[hybrid DFT (HSE06)] baddeleyite-type hafnium dioxide, pair made of substitutional La on the Hf site and substitutional Y on the Hf site (LaHf–YHf), charge -1, spin 1/2, about C1 symmetry, nucleus: O with 1 Hf at 2.06 Å, 1 O at 2.13 Å, 1 Y at 2.17 Å and 1 La at 2.30 Å, with the most spin (remark: this charge is never the stable one): ¹⁷O A_iso = -53.5 MHz, anisotropic part b of the ¹⁷O hyperfine interaction (A∥ = a_iso + 2b) = -89.2 MHz, nuclear quadrupole coupling constant of ¹⁷O = -9.72 MHz, asymmetry parameter η = 0.23, integrated spin magnetization in the atom's Voronoi volume = 0.544 electrons, N_s↑ − N_s↓ in the atom's PAW sphere = 0.010 electrons
[DD-PBE0 on HSE06 geometries] monoclinic ZrO2 (P21/c), Nb on Zr's site next to Y on Zr's site, charge +1, spin 1/2, about C1 symmetry, nucleus: O with 1 Nb at 1.89 Å, 1 Zr at 2.23 Å and 1 Y at 2.24 Å, 2.86 Å from the atom with the most spin: ¹⁷O A_iso = -4.59 MHz, anisotropic part b of the ¹⁷O hyperfine interaction (A∥ = a_iso + 2b) = -4.59 MHz, nuclear quadrupole coupling constant of ¹⁷O = -0.72 MHz, integrated spin magnetization in the atom's Voronoi volume = 0.025 electrons
[PBEsol on HSE06 geometries] alpha-aluminium oxide, pair made of substitutional Mg on the Al site and substitutional Zn on the Al site (MgAl–ZnAl), charge 0, spin 1, about C1 symmetry, nucleus: O with 3 Al at 1.85 to 1.98 Å and 1 Zn at 1.93 Å, 2.89 Å from the atom with the most spin: ¹⁷O A_iso = -7.25 MHz, anisotropic part b of the ¹⁷O hyperfine interaction (A∥ = a_iso + 2b) = -12.1 MHz, nuclear quadrupole coupling constant of ¹⁷O = -4.08 MHz, integrated spin magnetization in the atom's Voronoi volume = 0.148 electrons
[DD-PBE0 on HSE06 geometries] ordered Hf0.5Zr0.5O2 (Pc), pair made of substitutional Al on the Zr site and substitutional N on the O site (AlZr–NO), polar orthorhombic phase, Hf and Zr in alternate (001) planes, charge +3, spin 1/2, on the O site with 1 Hf and 2 Zr at a mean 2.11 Å, about C1 symmetry, nucleus: O with 1 N at 1.35 Å and 2 Hf at 2.22 to 2.30 Å, 1.35 Å from the atom with the most spin: ¹⁷O A_iso = -11.5 MHz, anisotropic part b of the ¹⁷O hyperfine interaction (A∥ = a_iso + 2b) = -22.5 MHz, nuclear quadrupole coupling constant of ¹⁷O = -13.1 MHz, integrated spin magnetization in the atom's Voronoi volume = 0.122 electrons